DFT results

We ran GGA-PBEsol on Ag2Au [P-3m1] and found that its elastic tensor component C<sub>13</sub> is 104.8 GPa, its elastic tensor component C<sub>33</sub> is 208.7 GPa, its elastic tensor component C<sub>44</sub> is 31.64 GPa, its Poisson's ratio (Voigt–Reuss–Hill average) is 0.389, its polycrystalline P-wave velocity is 3.642 km/s and its transverse sound velocity v<sub>t</sub> of the polycrystalline aggregate is 1.552 km/s.

We ran r²SCAN on Al<sub>6</sub>N<sub>5</sub>Sb [No. 146] and found that its elastic tensor component C<sub>13</sub> is 85.13 GPa, its elastic tensor component C<sub>33</sub> is 279.2 GPa, its elastic tensor component C<sub>44</sub> is 72.67 GPa, its Poisson's ratio (Voigt–Reuss–Hill average) is 0.273, its polycrystalline P-wave velocity is 8.147 km/s and its transverse sound velocity v<sub>t</sub> of the polycrystalline aggregate is 4.554 km/s.

We ran GGA-PBEsol on ordered NbW<sub>0.5</sub>Mo<sub>0.5</sub> [No. 123] and found that its elastic tensor component C<sub>13</sub> is 159.8 GPa, its elastic tensor component C<sub>33</sub> is 405.3 GPa, its elastic tensor component C<sub>44</sub> is 66.77 GPa, its Poisson's ratio (Voigt–Reuss–Hill average) is 0.340, its polycrystalline P-wave velocity is 5.517 km/s and its transverse sound velocity v<sub>t</sub> of the polycrystalline aggregate is 2.717 km/s.

When MnMoP<sub>2</sub> [No. 194] is calculated with GGA-PBEsol, the elastic tensor component C<sub>13</sub> is 154.6 GPa, the elastic tensor component C<sub>33</sub> is 391.1 GPa, the elastic tensor component C<sub>44</sub> is 198.0 GPa, the maximum local spin moment is 1.500 Bohr magnetons, the Poisson's ratio (Voigt–Reuss–Hill average) is 0.236 and the polycrystalline P-wave velocity is 7.510 km/s.

When BaNbP<sub>2</sub> [No. 166] is calculated with r²SCAN, the elastic tensor component C<sub>13</sub> is 62.14 GPa, the elastic tensor component C<sub>33</sub> is 175.6 GPa, the elastic tensor component C<sub>44</sub> is 75.29 GPa, the Poisson's ratio (Voigt–Reuss–Hill average) is 0.246, the polycrystalline P-wave velocity is 5.397 km/s and the transverse sound velocity v<sub>t</sub> of the polycrystalline aggregate is 3.134 km/s.

When B4P3As [R3m] is calculated with GGA-PBEsol, the elastic tensor component C<sub>13</sub> is 43.56 GPa, the elastic tensor component C<sub>33</sub> is 398.7 GPa, the elastic tensor component C<sub>44</sub> is 140.8 GPa, the Poisson's ratio (Voigt–Reuss–Hill average) is 0.140, the Vickers hardness H<sub>V</sub> from an empirical formula is 23.13 GPa and the polycrystalline P-wave velocity is 10.03 km/s.

When Ba<sub>2</sub>Lu<sub>2</sub>O<sub>5</sub> [No. 123] is calculated with r²SCAN, the elastic tensor component C<sub>13</sub> is 61.34 GPa, the elastic tensor component C<sub>33</sub> is 135.3 GPa, the elastic tensor component C<sub>44</sub> is 41.86 GPa and the Poisson's ratio (Voigt–Reuss–Hill average) is 0.363.

When Mg3Zn3S2Se4 [P3m1] is calculated with GGA-PBEsol, the elastic tensor component C<sub>13</sub> is 39.19 GPa, the elastic tensor component C<sub>33</sub> is 100.7 GPa, the elastic tensor component C<sub>44</sub> is 16.81 GPa, the Poisson's ratio (Voigt–Reuss–Hill average) is 0.342, the polycrystalline P-wave velocity is 4.731 km/s and the transverse sound velocity v<sub>t</sub> of the polycrystalline aggregate is 2.317 km/s.